First-principles data

Bis(tert-butylimido)bis(dimethylamido)molybdenum adsorbed on bare Co(0001) (1.47 nm² cell) was studied in r2SCAN+rVV10, where its closest approach of the molecule's N to any surface Co atom equals 1.96 angstrom, its closest approach of the molecule's Mo to any surface Co atom equals 2.75 angstrom, its maximum Mo-N bond elongation upon adsorption equals 5 % and its sum of the Bader net atomic charges over the adsorbed molecule equals -0.30 e.